When orthorhombic NiCu3Al4 (Pmmm) (uniaxial strain ε = +3.6% along [100]) is calculated with DFT-PBEsol, the maximum distance from Al to its first-shell neighbors is 2.997 Å and the mean ε_trans is -1.634 %.
We ran DFT-PBEsol on trigonal Ga2AlP2As (P3m1) ((0001)-plane biaxial strain: -3.6%, cell clamped out of plane) and found that its hole effective mass (harmonic mean over directions) is 0.232 mₑ.